DFT results

| compound | system | functional | remark | E$_{ads}$ of the molecule (negative = bound) [eV] |
|---|---|---|---|---|
| amorphous HfO$_2$ with 6.7×10¹⁴ OH/cm² | methoxo(methyl)bis(methylcyclopentadienyl)hafnium adsorbed on a full inhibitor layer of (dimethylamino)trimethylsilane (bound by SiMe3(NMe2) + H* → SiC3H9* + C2H7N; 2.5 per nm²), 1.19 nm² cell | rev-vdW-DF2//r2SCAN+rVV10 | not checked against measurements; includes a rearrangement of the surface; one patch of a glass that a learned potential made | -0.67 |
| clean tungsten (110) surface | benzotriazole adsorbed, 1.13 nm² cell | rev-vdW-DF2//r2SCAN+rVV10 | this method missed its lab check on desorption | -3.74 |
| β-Si3N4(0001) with 6.0 OH and 6.0 NH per nm², carrying the product of O-H* + MoO2(acac)2 → O-MoO2(acac)* + Hacac | H2 adsorbed, 1.50 nm² cell | optB88-vdW//r2SCAN+rVV10 | not checked against measurements; the slab has a lower form | -0.05 |
| amorphous Al2O3 with 7.2 OH per nm² | trimethylamine adsorbed, 1.11 nm² cell | rev-vdW-DF2//r2SCAN+rVV10 | not checked against measurements; one patch of a glass that a learned potential made; the slab has a lower form | -1.30 |